Tl on the Pb site in Pb2ZrTiO6 (#99) (growth conditions giving the lowest defect formation energy) was studied in r²SCAN with HSE06 band edges, where its E_form (EF at midgap) equals 0.06 eV.

Ba on the Hf site neighboring Al on the Hf site in monoclinic HfO2 (#14) was studied in PBE0, where its binding energy (energy cost of separating the pair) for Al(Hf)^-1 + Ba(Hf)^-2 → (Al(Hf)–Ba(Hf))^-3 equals 0.59 eV.

Cu on the Zn site in wurtzite ZnSe (#186) was studied in r²SCAN with HSE06 band edges (remark: further charges may be stable), where its acceptor ionization energy (-1/0) equals 1.10 eV and its (-1/0) acceptor level below the conduction band equals 1.35 eV. In the lab, ZnSe (F-43m) shows a defect level above the valence band of 0.6 eV (for Cu, acceptor) and a defect level below the conduction band of 1.98 eV (single crystal, for Cu, acceptor, Cu on Zn site, singly negative to neutral).

Li on the Ga site neighboring Li on the Ga site in beta-Ga2O3 (#12) was studied in HSE06, where its acceptor ionization energy (-1/0) equals 2.06 eV, its (-1/0) acceptor level below the conduction band equals 2.12 eV, its (-3/-1) transition level above the valence band equals 2.18 eV and its (-3/-1) transition level below the conduction band equals 2.00 eV.